Computed values

| compound | space group | system | functional | remark | result |
|---|---|---|---|---|---|
| α-Al2O3 | R-3c | Cl on O's site next to F on O's site, charge +1, spin 1/2, about C1 symmetry, nucleus: Al with 4 O at 1.77 to 2.01 Å and 1 Cl at 2.18 Å, 2.56 Å from the atom with the most spin | PBEsol on HSE06 geometries | this charge is never the stable one; the isotropic part lacks core polarization | a$_{iso}$(²⁷Al) 486 MHz; ²⁷Al dipolar hyperfine coupling b (A$_{∥}$ = a$_{iso}$ + 2b) 21.7 MHz |
| Sr/Sn co-substituted wurtzite GaN with cation-site fractions of 8.33% Sr and 8.33% Sn | - | zero external stress, random alloy modelled by one Ga$_{40}$Sr$_{4}$Sn$_{4}$N$_{48}$ SQS, no domain walls | hybrid DFT (HSE06) | not checked against measurements | stiffness tensor element c$_{11}$ 298 GPa; stiffness tensor element c$_{12}$ 120 GPa; stiffness tensor element c$_{13}$ 98 GPa; stiffness tensor element c$_{33}$ 315 GPa; stiffness tensor element c$_{44}$ 81 GPa |
| unsupported 6-cation-layer Hf$_{0.5}$Zr$_{0.5}$O$_{2}$ (001) slab cleaved from the antipolar Pbca phase | - | hkl referred to a 10.0×5.2×5.1 Å cell, Hf/Zr alternating planes, clean surfaces, 2 Y substituting Hf and 1 O vacancy per 53 Å², dopants in cation layer 2 | LDA on r2SCAN+rVV10 geometries | not checked against measurements; includes a lasting rearrangement of the host | dissolution energy of bixbyite Y$_{2}$O$_{3}$ with displaced host cations forming monoclinic HfO$_{2}$ -0.294 eV per Y; doping-induced change in the vacuum level difference (dopant-side surface minus opposite surface) 1.02 eV |
| α-quartz silica | - | F substitutional on O adjacent to a Zr substitutional on Si, charge 0, spin 1/2, about C1 symmetry, nucleus: Si with 3 O at 1.61 to 1.62 Å and 1 F at 1.69 Å, 3.01 Å from the atom with the most spin | r2SCAN on HSE06 geometries | this charge is never the stable one; the isotropic part lacks core polarization | ²⁹Si isotropic hyperfine coupling constant -131 MHz; anisotropic ²⁹Si hyperfine constant b (A∥ = a + 2b) -12.6 MHz |
| trigonal ditantalum nitride | P$\bar{3}$1m | Be diffusing by the vacancy mechanism, Ta-site substitutional–vacancy pair, vacancy also on the Ta site | PBEsol on r2SCAN geometries | the same calculation in r2SCAN missed its lab check | Q at fixed vacancy concentration 2.93 eV |
| diamond (carbon) | - | B-vacancy complex, total magnetic moment 1 μB for q = 0 and 2 μB for q = -1 | HISS | - | mass-weighted lattice relaxation ΔQ between the 0 and -1 charge states 0.57 amu^½ Å; maximum ionic displacement between the 0 and -1 charge states 0.13 angstrom |
| amorphous InGaZnO_x (In/Ga/Zn molar ratio 2/1/3) | - | In atom (bonded to 7 O; to 6 O without the defect; 3.88 Å from the defect) at an O vacancy (charge +2; the missing O was bonded to 3 In and 1 Zn; nearest metals In at 2.1 Å, In at 2.4 Å, In at 2.7 Å, Zn at 2.8 Å and Zn at 3.4 Å) | LAK on r2SCAN geometries | such values missed their lab check, which had only other elements; a learned potential made the glass; includes a lasting rearrangement of the glass | quadrupole coupling constant C_Q of ¹¹⁵In -181 MHz |
| (2×1)-reconstructed Ge(100) surface with each dimer atom capped by a single Br | - | etch step (*Ge)2(*GeBr)GeBr + MeOH(g) → (*Ge)2(*GeBr)Ge(OCH3) + HBr(g) (MeOH replacing Br), 1.28 nm² surface cell | r2SCAN+rVV10 | its k-points omit Γ, so the gap may be too wide | theoretical electronic gap of the starting thin slab model, counting surface states 1.26 eV; theoretical band gap E$_{g}$ of the thin slab after reaction (surface states included, any gas-phase product removed) 1.28 eV |
| In$_{2}$O$_{3}$ (amorphous) | - | O atom (bonded to 3 In; to 4 In without the defect; 3.64 Å from the defect) at an O vacancy with one H 2.5 Å away (charge -1; as H on metal; the missing O was bonded to 3 In; the metals nearest to the vacant site are In at 1.7 Å, In at 2.0 Å, In at 2.5 Å, In at 3.3 Å and In at 4.0 Å) | DFT (r2SCAN) | not checked against measurements; a learned potential made the glass; it may ionize in a larger cell; metals trap two of the electrons, and in HSE06 such forms are almost never as stable as charge +1; without the cell's charged background, about 0.2 eV higher per unit of positive charge; with the core hole its sign may differ | O 1s binding energy shift without final-state effects, relative to the O average in the defect-free film 0.07 eV; defect-induced initial-state shift in the O 1s binding energy of the same atom 0.20 eV |
| Ru | P63/mmc | Mn-N pair (Mn on Ru's site and interstitial N), 96-site supercell, 4.26 Å apart, sharing 1 host neighbour, N beside 6 Ru | RPBE on rescaled r2SCAN geometries | not checked against measurements; the functionals find different magnetic states | binding energy E$_{b}$ (positive values indicate an attractive interaction) 0.015 eV |
| gaseous MgI | - | name: magnesium monoiodide | binary-encounter-Bethe (BEB) theory on G0W0 levels//ωB97X-D3(BJ) | not checked against measurements | electron-impact ionisation rate coefficient for Maxwellian electrons at kT = 2 eV 1.1e-15 m³/s; electron-impact ionisation rate coefficient for Maxwellian electrons at kT = 3 eV 6.5e-15 m³/s; electron-impact ionisation rate coefficient for Maxwellian electrons at kT = 5 eV 2.9e-14 m³/s; electron-impact ionisation rate coefficient for Maxwellian electrons at kT = 10 eV 1.1e-13 m³/s |
| wurtzite aluminum nitride | P6$_{3}$mc | B substitutional on Al adjacent to a H interstitial defect, total magnetic moment 1 μB for q = 0 and 0 μB for q = -1, metastable configuration at q = -1 | HISS | one charge is never the lowest (negative U); such barriers missed their lab check, and real ones can be far lower | classical electron-capture energy barrier from the crossing of the configuration-coordinate curves, initial charge 0 0.00 eV; Marcus electron-capture barrier, q = 0 0.01 eV |
| monoclinic hafnium oxide | - | W interstitial defect, total magnetic moment 1 μB for q = +1 and 0 μB for q = 0 | hybrid DFT (HSE06) | the spin is unsure; such barriers missed their lab check, and real ones can be far lower | classical electron-capture energy barrier from the crossing of the configuration-coordinate curves, initial charge +1 0.07 eV; Marcus electron-capture barrier, q = +1 0.05 eV |
| reaction Ir(MeCp)(cod)* → Ir(MeCp)* + cod* on Ir(111) precovered with 5.0 O per nm² | - | 1.61 nm² cell, cod: 1,5-cyclooctadiene | harmonic transition-state theory on r2SCAN+rVV10//rev-vdW-DF2 | the same calculation in rev-vdW-DF2 missed its lab check on clean surfaces' barriers; the barrier may be too high, as the path starts above the reactants' lowest state; DFT didn't follow the whole path; may be too fast, as any rise to the separated fragments isn't counted | log10 of the rate constant of the forward reaction in s⁻¹ at 200 °C -7.6; log10 of the rate constant of the forward reaction in s⁻¹ at 300 °C -3.9; log10 of the rate constant of the forward reaction in s⁻¹ at 400 °C -1.3; log10 of the reactive sticking coefficient at 300 °C, neglecting site blocking by the layer -6.2 |
| outdiffusion of fluorine at the NiAl(100) surface with Al termination | - | initial state: most stable site 2.15–4.3 Å deep, final state: most stable subsurface site down to 2.15 Å, moving atom: the most weakly adsorbed of 3 F per cell (4.5 nm⁻²), others remain adsorbed | BEEF-vdW + harmonic transition-state theory on rescaled rev-vdW-DF2 geometries and vibrations | not checked against measurements | log10 k (k in s⁻¹) at 200 °C 11.3; log10 k (k in s⁻¹) at 300 °C 11.5; log10 k (k in s⁻¹) at 400 °C 11.7 |
| InAlP2 | P-4m2 | interstitial Co, in the growth that favours it most, with chemical potentials relative to the elements of -0.33 eV for Co | r2SCAN with HSE06 band edges | a lower state may be missing; not checked against measurements | formation energy (charge +2, Fermi level at VBM) 0.54 eV; formation energy (charge +1, Fermi level at VBM) 0.88 eV; formation energy (charge 0, Fermi level at VBM) 2.41 eV; formation energy (charge -1, Fermi level at VBM) 4.29 eV; midgap formation energy 2.01 eV |
| bare (111) face of Cu$_{2}$O | - | surface Cu atom (bonded to O, and to Cl of the adsorbate; 0.7 Å below the adsorbate-free surface's top heavy atom) beside reacted SiMe3Cl (split into C3H9Si (on Cu and O) and Cl (on Cu)), coverage = 0.81/nm2 | r2SCAN on r2SCAN+rVV10 geometries | another termination may be more stable; the surface is metastable, as it has a lower form; includes a rearrangement of the slab; other products may be lower | ground-state partial charge on Cu from Bader analysis 0.49 e; Bader charge on Cu in the core-hole state, including the charge of the hole 1.05 e |
| rock-salt lead sulfide | - | Te substitutional on S, using elemental reference phases for the atomic chemical potentials | r2SCAN+rVV10 with HSE06 band edges | not checked against measurements | midgap formation energy 0.75 eV; defect charge state q (E$_{F}$ at midgap) 0.00 e |
| clean Rh(111) | - | ordered monolayer of the phosphonic acid C6H2F5O3P (R-PO(OH)2 → RPO3H* + ½ H2, R = pentafluorophenyl), surface density 4.02 molecules per nm², 2 in each cell | rev-vdW-DF2 | this kind of calculation missed its lab check; such changes were mostly too negative | work function shift relative to the uncoated surface -0.41 eV |
| O vacancy with added H near the amorphous HfO$_{2}$/amorphous Al$_{2}$O$_{3}$ interface | - | at a depth of 0.1 Å in amorphous Al$_{2}$O$_{3}$ from interface 1 | hybrid DFT (HSE06) | one site in one model; a nearby site is lower; a lower state of another sort isn't counted; not checked against measurements | H binding energy at fixed charge state q = +1 (free-atom reference, positive = bound) 3.67 eV |
| SiH$_{2}$Cl$_{2}$ adsorbed on Cl-precovered (9.1 nm⁻²) Si-terminated NbSi$_{2}$(10$\bar{1}$2) | - | surface cell area 1.53 nm² | RPBE//rev-vdW-DF2 | the same calculation in rev-vdW-DF2 missed its lab check on clean surfaces; the surface itself rearranges; the layer rearranges into a lower form than its reference; an adsorbed state may be short-lived; it may split as it lands; the layer has a lower arrangement that the search missed; the search may have missed a lower arrangement of the layer; may include a further rebuilding of the surface; it binds differently on the clean surface | E$_{ads}$ − E$_{ads}$(clean surface), positive if weaker 0.21 eV |
| gaseous Nb(N(CH3)2)(CH3)3Cl | - | - | ωB97X-D3(BJ) | - | electric dipole moment 4.17 D |
| TiAl3 | I4/mmm | Cd migration by the vacancy mechanism, on Al's site, paired with a vacancy of Al | DFT (r2SCAN) | not checked against measurements; an upper bound; activation energies built on it missed their lab check | in-plane migration barrier, (001) plane 1.08 eV; upper bound on the migration barrier for three-dimensional diffusion 1.61 eV; E$_{saddle}$,max (solute hops) − E$_{min}$ (solute–vacancy pair) 0.91 eV |
| Mo(321) precovered with 7.2 C per nm², with adsorbed Mo(N(CH$_{3}$)$_{2}$)4 | - | surface cell area 1.67 nm² | rev-vdW-DF2 | this method missed its lab check on clean surfaces; the surface itself rearranges; an adsorbed state may be short-lived | adsorption energy E$_{ads}$ (negative = bound) -4.53 eV |
| amorphous InGaZnO4 with 6.9 OH per nm² | - | band of the O-H stretch of hydrogen-bonded OH bonded to Al, Ga and In (one mode per cell) at the reacting site after the step O-H* + O-AlMe2* → (O)2AlMe* + CH4 (earlier: AlMe3 monomer binds at O-H and loses Me as CH4), 1.2 nm² cell | r2SCAN+rVV10 | not checked against measurements; one small patch, and a learned potential made the glass; noisy force constants; the product may have lower forms | IR intensity per cell with the field normal to the surface 0.0 km/mol |
| rhombohedral lanthanum aluminate | - | Gd substitutional on La, using elemental reference phases for the atomic chemical potentials | r2SCAN with HSE06 band edges | a lower state may be missing; the guest's 4f shell is frozen; not checked against measurements | midgap formation energy 0.26 eV; defect charge state q (E$_{F}$ at midgap) 0.00 e |
| cubic tungsten | Pm$\bar{3}$n | substitutional Sn atom, most favorable crystallographically distinct site | DFT (r2SCAN) | - | QTAIM atomic charge q(Sn) -0.29 e; μ(Sn) 0 μB; Ω$_{rel}$ 2.7 Å3; shortest Sn-W interatomic distance 2.87 angstrom |
| H interstitial in 4:1:1 (In:Sn:Zn) amorphous In-Sn-Zn oxide | - | - | HSE06 (relaxed in HSE06) | a learned potential made the glass; not checked against measurements; only 5 of 18 sites gave a value; in r2SCAN it would probably ionise first at some sites; a larger cell would probably lower r2SCAN's barrier at most sites | standard deviation over sites of the lowest single-hop barrier, charge -1, from H on metal to a hydroxyl 0.34 eV |
| HiPr-amd adsorbed on Al/Cu-terminated θ-CuAl2(101) | - | HiPr-amd: N,N'-diisopropylacetamidine | detailed balance with unit sticking on rev-vdW-DF2 | this method missed its lab check on binding energies | log10(k$_{des}$/s⁻¹) at 200 °C 4.6; log10(k$_{des}$/s⁻¹) at 300 °C 7.0; log10(k$_{des}$/s⁻¹) at 400 °C 8.7 |
| V_O defect in the interface region of a-Y$_{2}$O$_{3}$ on a-SiO$_{2}$ | - | 4.3 Å from interface 1 in a-SiO$_{2}$, coordinated by 2 Si | hybrid DFT (HSE06) | one site in one model; shallow levels aren't counted | energetically favored charge state with the Fermi level at the top of the valence band of amorphous Y$_{2}$O$_{3}$ 2 e; stable defect charge for the Fermi level at the bottom of the conduction band of amorphous Y$_{2}$O$_{3}$ 0.00 e |
| wurtzite GaN | P63mc | Be on Ga's site next to Mn on Ga's site, charge -1, spin 2, about Cs symmetry, nucleus: Mn with 4 N at 1.92 to 2.04 Å, part of the defect and with the most spin | r2SCAN on HSE06 geometries | transition-metal guests' couplings missed their lab check; the orbital term is left out, and may be large | isotropic part of the manganese-55 hyperfine interaction -69.9 MHz; ⁵⁵Mn anisotropic hyperfine coupling b (A∥ = a + 2b) -23.8 MHz |
| Hf on Si's site near the interface of orthorhombic Hf0.5Zr0.5O2(100) on amorphous SiO2 | - | 2.1 Å into the amorphous SiO2 from interface 2, at a site bonded to 4 O | HISS | one site in one model; a metastable level in HSE06; includes a wider rearrangement of the stack; not converged with the cell's size; the same calculation in HSE06 missed its lab check | ε(+1/0) − E$_{VBM}$ (orthorhombic Hf$_{0.5}$Zr$_{0.5}$O$_{2}$) 2.30 eV |